Calculated properties

gas-phase dissociation GaCl2(OMe)⁻ → GaCl(OMe) + Cl⁻ / ωB97M-V//ωB97X-D3(BJ) (remark: not checked against measurements) / dissociation energy at 0 K: 2.14 eV
gas-phase dissociation BMe(NH3)⁺ → B(NH3)⁺ + CH3 / ωB97M-V//ωB97X-D3(BJ) (remark: not checked against measurements) / dissociation energy at 0 K: 3.69 eV